Zn4SnSe5 (I4/mmm, no. 139), at 15 GPa
functional: HSE06 hybrid DFT
computed energy gap: 0.00 eV